DFT results

We ran LAK on r2SCAN geometries on an O atom (bonded to 3 In and 1 Ga; 2.67 Å from the defect) at an O vacancy (charge 0; the missing O was bonded to 4 In; nearest metals In at 1.8 Å, In at 1.9 Å, In at 2.4 Å, In at 2.5 Å and Ga at 3.5 Å) in indium gallium oxide (amorphous, 2 In per 1 Ga) (remark: such values missed their lab check; a learned potential made the glass) and found that its quadrupole coupling C_Q of ¹⁷O is 2.08 MHz.